Computed values

amorphous InGaZnO4 of low density (5.53 g/cm³), In atom (bonded to 5 O; 3.87 Å from the defect) at interstitial H (charge -1; as H on metal; nearest metals Zn at 1.7 Å, In at 1.9 Å, Zn at 2.9 Å, In at 2.9 Å and In at 3.4 Å) / HSE06 on r²SCAN geometries (remark: such values missed their lab check, which had only other elements; a learned potential made the glass; usually not the lowest form at this charge) / quadrupole coupling C_Q of ¹¹⁵In: 294 MHz